1. C₂₂H₂₄N₂O₆ (P-1): r²SCAN+rVV10 shear modulus of elasticity 6.7 GPa, Young's modulus (Y) 17.6 GPa, ν 0.31, theoretical density 1.56 g/cc, modulus of hydrostatic compression 14.6 GPa, universal anisotropy index A^U 5.6
2. C₂₆H₂₄N₂NiO₂S₄ (P-1): r²SCAN+rVV10 shear modulus of elasticity 5.2 GPa, Young's modulus (Y) 13.6 GPa, ν 0.32, theoretical density 1.62 g/cc, modulus of hydrostatic compression 11.4 GPa, universal anisotropy index A^U 2.1
3. ordered Zr₀.₅Ti₀.₅N (I4₁/amd): r²SCAN shear modulus of elasticity 168 GPa, Young's modulus (Y) 418 GPa, ν 0.24, theoretical density 6.38 g/cc, modulus of hydrostatic compression 272 GPa, universal anisotropy index A^U 0.23
4. Ga1 Mo6 Pt1 (Pm-3): r²SCAN shear modulus of elasticity 124 GPa, Young's modulus (Y) 321 GPa, ν 0.30, theoretical density 11.4 g/cc, modulus of hydrostatic compression 264 GPa, universal anisotropy index A^U 0.45
5. Y3Ag2Zn9 (Immm): r²SCAN shear modulus of elasticity 41.2 GPa, Young's modulus (Y) 107 GPa, ν 0.29, theoretical density 7.09 g/cc, modulus of hydrostatic compression 86.7 GPa, universal anisotropy index A^U 0.36
6. Al1 Ca1 Ga1 Se4 (P4/nbm): r²SCAN+rVV10 shear modulus of elasticity 23.0 GPa, Young's modulus (Y) 57.8 GPa, ν 0.26, theoretical density 4.34 g/cc, modulus of hydrostatic compression 38.7 GPa, universal anisotropy index A^U 1.0
7. Cr1 Mn7 O16 (P2/m): r²SCAN+U shear modulus of elasticity 72.0 GPa, Young's modulus (Y) 178 GPa, ν 0.24, theoretical density 4.35 g/cc, modulus of hydrostatic compression 112 GPa, universal anisotropy index A^U 0.52
8. C₁₃H₁₄AgClN₂O₄S₂ (P-1): r²SCAN+rVV10 shear modulus of elasticity 4.9 GPa, Young's modulus (Y) 13.1 GPa, ν 0.34, theoretical density 2.02 g/cc, modulus of hydrostatic compression 10.8 GPa, universal anisotropy index A^U 7.9
9. Co1 Cu1 Ge2 Ni1 (Pmma): r²SCAN shear modulus of elasticity 81.3 GPa, Young's modulus (Y) 208 GPa, ν 0.28, theoretical density 8.52 g/cc, modulus of hydrostatic compression 155 GPa, universal anisotropy index A^U 0.19
10. Fe1 Ni3 Zn2 (P4/mmm): r²SCAN shear modulus of elasticity 60.7 GPa, Young's modulus (Y) 163 GPa, ν 0.34, theoretical density 8.73 g/cc, modulus of hydrostatic compression 169 GPa, universal anisotropy index A^U 3.1
11. SrMnZrN3 (P21/m): r²SCAN shear modulus of elasticity 57.5 GPa, Young's modulus (Y) 138 GPa, ν 0.20, theoretical density 4.95 g/cc, modulus of hydrostatic compression 65.4 GPa, universal anisotropy index A^U 2.5
12. Ag4 Al3 La2 Sn1 (P-4m2): r²SCAN shear modulus of elasticity 31.6 GPa, Young's modulus (Y) 83.8 GPa, ν 0.33, theoretical density 6.82 g/cc, modulus of hydrostatic compression 79.7 GPa, universal anisotropy index A^U 0.54
13. Al4 Ga2 Pd1 Y1 (P4/mmm): r²SCAN shear modulus of elasticity 53.0 GPa, Young's modulus (Y) 135 GPa, ν 0.27, theoretical density 5.08 g/cc, modulus of hydrostatic compression 99.8 GPa, universal anisotropy index A^U 0.42
14. ordered Ta₀.₅Nb₁.₅Ni (Fmm2): r²SCAN shear modulus of elasticity 72.6 GPa, Young's modulus (Y) 195 GPa, ν 0.35, theoretical density 10.3 g/cc, modulus of hydrostatic compression 210 GPa, universal anisotropy index A^U 0.25
15. Er1 Na1 O8 S2 (P2₁/m): r²SCAN shear modulus of elasticity 24.9 GPa, Young's modulus (Y) 62.7 GPa, ν 0.26, theoretical density 4.23 g/cc, modulus of hydrostatic compression 37.6 GPa, universal anisotropy index A^U 3.4 [experiment: Er1 Na1 O8 S2 (phase not stated): density = 4.1 g/cm³ (pycnometry)]
16. delafossite AgAlO₂ (R-3m): r²SCAN shear modulus of elasticity 63.0 GPa, Young's modulus (Y) 169 GPa, ν 0.34, theoretical density 6.29 g/cc, modulus of hydrostatic compression 172 GPa, universal anisotropy index A^U 7.9